Calculated properties

Calculations on PdSbO4 in I4_1md with DFT-r2SCAN (remark: metallic, and in good metals electrons carry most of the heat) yield a B/G ratio of 2.93, a longitudinal wave speed c_L of 6.37 km/s, a transverse elastic wave velocity v_t of 3.09 km/s, an average elastic wave velocity v_m of 3.47 km/s, a characteristic Debye temperature Θ of 457 K and a minimum lattice thermal conductivity κ_min of 1.4 W/m-K.

With r2SCAN+rVV10, we obtain for ordered CdTe0.75Se0.25 in P-43m a B/G ratio of 3.31, a longitudinal wave speed c_L of 3.32 km/s, a transverse elastic wave velocity v_t of 1.54 km/s, an average elastic wave velocity v_m of 1.74 km/s, a characteristic Debye temperature Θ of 161 K and a minimum lattice thermal conductivity κ_min of 0.35 W/m-K.